DFT results

formula & space group & theory & ΔH_f [eV per atom] \\
\hline
Mn5Rh6In & Immm & DFT (r2SCAN) & -0.45 \\
Zr5VRu4 & P4/mmm & DFT (r2SCAN) & -0.58 \\
VNi5Ir6 & Immm & DFT (r2SCAN) & -0.11 \\
Li2Ca4Si4O13 & P-1 & DFT (r2SCAN) & -3.15 \\
La5Sn11 & Immm & DFT (r2SCAN) & -0.67 \\
TlFePaO5 & P-1 & r2SCAN+U & -2.32 \\
Cs3Tm3PuS8 & R-3m & r2SCAN+rVV10 & -2.11 \\
ZrMnRu2 & P4/mmm & DFT (r2SCAN) & -0.41 \\
CaLa2Cr2Ti2O12 & C2 & r2SCAN+U & -3.08 \\
Li2AgRhF8 & Cmmm & DFT (r2SCAN) & -2.12 \\
La3CuGe & C2/m & DFT (r2SCAN) & -0.45 \\
Cu6GeMoS8 & P6_3mc & DFT (r2SCAN) & -0.49 \\